First-principles data

compound  space group  case  method  average outward breathing displacement of the defect's nearest neighbours [angstrom]  largest displacement magnitude among host-lattice atoms [angstrom]
Ru3Pt5  C2/m  neutral Ru vacancy (next to 5 Pt and 7 Ru), 24-atom cell  DFT-PBEsol  -0.017  0.056
monoclinic Al8Zr2CaSr  Cm  point defect Al_Zr× (next to 12 Al, 1 Sr and 3 Zr), simulation box of 36 atoms  DFT-PBEsol  0.014  0.180
tetragonal AlPS2Se2  P-4  point defect v_P×, simulation box of 24 atoms  PBE+D3(BJ)  -0.367  0.753
pyrite-type ruthenium ditelluride  -  point defect v_Te×, simulation box of 24 atoms  DFT (r2SCAN)  0.000  0.357
Mg3HgO4  Cmmm  neutral Hg vacancy, 32-atom cell  DFT-PBE  0.043  0.126
SbFeO3  R3c  neutral Fe vacancy, 30-atom cell  DFT-PBEsol  0.284  0.687
trigonal AlIn2P2As  P-3m1  point defect v_As×, simulation box of 24 atoms  DFT (LDA)  0.051  0.073
CdHgS2  P-4m2  neutral Hg vacancy, 32-atom cell  DFT (r2SCAN)  -0.152  0.176